{"formula": "Si(100)-(2×1), with one NH2 and one H on each dimer, and every NH2 on the same side of the row versus amorphous SiO2 with 4.1 OH per nm²", "case": "initial uptake of (cyclopentadienyl)tris(dimethylamido)hafnium with no inhibitor, precursor pressure of 10 Pa", "xc": "transition-state theory on ωB97M-V//r²SCAN+rVV10 (no better than guessing on published processes)", "remark": "r2SCAN+rVV10 missed its lab check on sticking probabilities; first steps on ideal surfaces, not a film's selectivity; one patch of a glass that a learned potential made; the slab has a lower form; this approach missed its lab check on selectivity", "log10 of the uptake rate on nitrided Si over that on SiO2 at 150 °C": -5.9, "log10 of the uptake rate on nitrided Si over that on SiO2 at 250 °C": -6.5, "log10 of the uptake rate on nitrided Si over that on SiO2 at 350 °C": -6.9}
{"formula": "clean W(110)", "case": "tetrakis(dimethylamido)hafnium adsorbed on a full inhibitor layer of 1-hexene (bound by BuCHCH2 → C6H11* + ½ H2; 3.4 per nm²), 1.48 nm² supercell", "xc": "transition-state theory on rev-vdW-DF2//r²SCAN+rVV10", "remark": "not checked against measurements; with estimated vibrations", "Arrhenius E_des for intact molecular desorption at 250 °C [eV]": 0.66, "log10[k_des,mol (s⁻¹)] at 150 °C": 11.2, "log10[k_des,mol (s⁻¹)] at 250 °C": 12.7}